Simulation summary

Task: estimate the DFT-PBEsol result for In2Al2NP3 in Pmm2 (+1.5% uniaxial strain along [010]).
Answer: lowest optical phonon at the zone centre (negative if imaginary) 67.64 cm⁻¹

Q: What does DFT-PBEsol give for monoclinic ZnNb in P21/m, monoclinic?
A: The lowest optical phonon at the zone centre (negative if imaginary) is 122.8 cm⁻¹, the electron-phonon coupling constant λ is 0.459 and the electrons' mean free path at 300 K is 4.812 nm.

Q: What does hybrid DFT (HSE06) give for LuRhH6 in R-3m?
A: The lowest optical phonon at the zone centre (negative if imaginary) is 65.53 cm⁻¹.

Task: estimate the DFT-PBEsol result for In3As2Sb in Cmc21.
Answer: lowest optical phonon at the zone centre (negative if imaginary) 29.10 cm⁻¹, mean lattice thermal conductivity at 300 K 8.307 W/(m K) and mean lattice thermal conductivity at 300 K with a single isotope of each element 8.320 W/(m K)

Task: estimate the DFT-PBEsol result for orthorhombic PdY in Cmcm, orthorhombic.
Answer: lowest optical phonon at the zone centre (negative if imaginary) 93.87 cm⁻¹

Task: estimate the DFT (r2SCAN) result for cubic SnInLaSr in F-43m, cubic.
Answer: lowest optical phonon at the zone centre (negative if imaginary) 93.46 cm⁻¹

Q: What does DFT-PBEsol give for B3PAsSb in Cm (-0.8% uniaxial strain along [100])?
A: The lowest optical phonon at the zone centre (negative if imaginary) is 145.4 cm⁻¹, the mean lattice thermal conductivity at 300 K is 157.4 W/(m K) and the mean lattice thermal conductivity at 300 K with a single isotope of each element is 180.2 W/(m K).

Task: estimate the PET-MAD-S 1.6 (machine-learned potential) result for orthorhombic ZnRh2Pt in Cmmm, orthorhombic.
Answer: lowest optical phonon at the zone centre (negative if imaginary) 49.21 cm⁻¹